DFT results

a rhombohedral Pb$_{6}$UO$_{12}$(0001) slab in R3 was studied in r2SCAN (remark: perhaps lowered by a distortion), where its surface energy γ equals 0.35 J/m^2.
a cubic CsRbKSb(111) slab in F$\bar{4}$3m (same orientation, cut at a different position) was studied in r2SCAN+rVV10 (remark: may be polar), where its surface energy γ equals 0.36 J/m^2.
Within r2SCAN, an orthorhombic Ra$_{3}$Sn(011) slab in Pnma is found to have a surface energy γ of 0.37 J/m^2.
The (112) surface of MnCoB2 in Pmc21 was studied in r2SCAN, where its surface energy γ equals 2.18 J/m^2.
a monoclinic Ca$_{2}$YC$_{6}$(10$\bar{1}$) slab in C2/m was studied in r2SCAN, where its surface energy γ equals 0.72 J/m^2.
Within r2SCAN, a tetragonal Ta$_{3}$Ru(102) slab in P4/mmm is found to have a surface energy γ of 2.74 J/m^2.
Within r2SCAN, a tetragonal BaCu$_{2}$Zn$_{9}$(411) slab in I4$_{1}$/amd is found to have a surface energy γ of 1.15 J/m^2.
Within r2SCAN+rVV10, a trigonal InTaWAsSe$_{2}$(0001) slab in P3m1 is found to have a surface energy γ of 0.25 J/m^2.
Within r2SCAN, the (001) surface of CaHgO2 in Cmcm (remark: perhaps lowered by a distortion) is found to have a surface energy γ of 0.80 J/m^2.
a monoclinic Nb$_{3}$V$_{3}$O$_{8}$(10$\bar{1}$) slab in P2/m was studied in r2SCAN+U, where its surface energy γ equals 1.46 J/m^2.
The (111) surface of Ba3GaO5 in I4/mcm was studied in r2SCAN, where its surface energy γ equals 0.49 J/m^2.
Within r2SCAN, an orthorhombic gadolinium orthoferrite(012) slab is found to have a surface energy γ of 1.41 J/m^2.
The (01-11) surface of GeSiB38As38 in P1 was studied in r2SCAN (remark: may be polar), where its surface energy γ equals 1.67 J/m^2.
Within r2SCAN, the (110) surface of Mg5Ag2Sb4 in I-42m is found to have a surface energy γ of 0.48 J/m^2.
Within r2SCAN, an orthorhombic SrAuAl$_{4}$(011) slab in Cmcm is found to have a surface energy γ of 0.96 J/m^2.
The (0001) surface of TmSiO in R-3m was studied in r2SCAN, where its surface energy γ equals 1.10 J/m^2.
a monoclinic Cd$_{2}$Ge$_{3}$TeS$_{5}$(110) slab in Cc was studied in r2SCAN, where its surface energy γ equals 0.21 J/m^2.
Within r2SCAN+rVV10, the (102) surface of ZnSiSe3 in I-42d (remark: may be polar) is found to have a surface energy γ of 0.65 J/m^2.
Within r2SCAN, a tetragonal NiGa$_{4}$Al$_{5}$(105) slab in P4/mmm (non-spin-polarized) is found to have a surface energy γ of 0.76 J/m^2.
Within r2SCAN+rVV10, a tetragonal Ba$_{4}$PdAs$_{2}$(211) slab in I$\bar{4}$2d (remark: perhaps lowered by a distortion) is found to have a surface energy γ of 0.66 J/m^2.
a monoclinic Cs$_{4}$Te$_{3}$O$_{9}$(11$\bar{2}$) slab in C2 was studied in r2SCAN, where its surface energy γ equals 0.15 J/m^2.
a rhombohedral Ag$_{2}$MgTe$_{2}$(10$\bar{1}$1) slab in R$\bar{3}$m was studied in r2SCAN+rVV10, where its surface energy γ equals 0.51 J/m^2.
a monoclinic ordered Ge$_{0.75}$Si$_{0.25}$O$_{2}$(102) slab in P2$_{1}$/c was studied in r2SCAN, where its surface energy γ equals 1.31 J/m^2.
a monoclinic Zr$_{2}$Tc$_{2}$C$_{3}$(101) slab in C2/m was studied in PBEsol, where its surface energy γ equals 2.42 J/m^2.
Within r2SCAN, a hexagonal Re$_{2}$C(20$\bar{2}$3) slab in P6$_{3}$/mmc is found to have a surface energy γ of 3.95 J/m^2.
a tetragonal ordered Mg$_{0.8}$Cd$_{0.2}$S(001) slab in I$\bar{4}$m2 was studied in r2SCAN, where its surface energy γ equals 0.72 J/m^2.
an orthorhombic Tm$_{3}$Mg$_{11}$(147) slab in Immm was studied in r2SCAN, where its surface energy γ equals 0.92 J/m^2.
Within r2SCAN, a (101) slab of tetragonal CaMoO$_{4}$ (calcium molybdate) in I4$_{1}$/amd is found to have a surface energy γ of 0.54 J/m^2.
a monoclinic Ag$_{2}$CdSiTe$_{3}$S(010) slab in Cm was studied in r2SCAN+rVV10 (remark: perhaps lowered by a distortion), where its surface energy γ equals 0.50 J/m^2.
Within r2SCAN, an orthorhombic Na$_{2}$LiTaNb$_{2}$O$_{6}$(001) slab in Cmcm (remark: may be polar) is found to have a surface energy γ of 1.93 J/m^2.
The (201) surface of Mg2SnO4 in Cmmm was studied in r2SCAN, where its surface energy γ equals 0.90 J/m^2.
an orthorhombic Sr$_{5}$As$_{4}$(100) slab in Cmce was studied in r2SCAN+rVV10, where its surface energy γ equals 0.82 J/m^2.